{"formula": "NaKCs2OI2", "sg": "No. 71", "xc": "r²SCAN+D3(BJ)", "static dielectric constant": 8}
{"formula": "ordered AcLuTe2.5S0.5", "sg": "No. 8", "xc": "DFT-r2SCAN", "formation energy [eV/atom]": -1.8}
{"formula": "T′-PdLa2O4", "sg": "No. 139", "xc": "DFT-r2SCAN", "formation energy [eV/atom]": -2.8}
{"formula": "ordered Cd0.6Zn0.4S0.6Se0.4", "sg": "No. 160", "xc": "DFT-r2SCAN", "volume [Å³/atom]": 24}
{"formula": "Cd2ZnPbSe2Te2", "sg": "No. 8", "xc": "DFT-PBEsol", "bulk modulus [GPa]": 37}
{"formula": "CsBrCl", "sg": "No. 12", "xc": "DFT-PBEsol", "lattice constant a [Å]": 21.85, "lattice constant b [Å]": 4.741, "lattice constant c [Å]": 4.741, "density [g/cm³]": 3.437, "mean distance to the nearest neighbour [Å]": 2.876, "mean distance from Cs to its 5 nearest neighbours [Å]": 3.427}
{"formula": "ZnPt2Ni", "sg": "No. 123", "case": "lattice parameters set to NiCu2Zn values", "xc": "DFT-PBEsol", "mean distance to the nearest neighbour [Å]": 2.505, "mean distance from the Pt site to its 12 nearest neighbours [Å]": 2.529}
{"formula": "SrMg2N2", "sg": "P-3m1", "xc": "PET-OMAD-S (machine-learned potential)", "elastic constant C44 [GPa]": 85.63, "Poisson's ratio (Hill average)": 0.193, "longitudinal speed of sound in a polycrystal [km/s]": 7.183, "transverse speed of sound in a polycrystal [km/s]": 4.430, "elastic Debye temperature [K]": 600.2}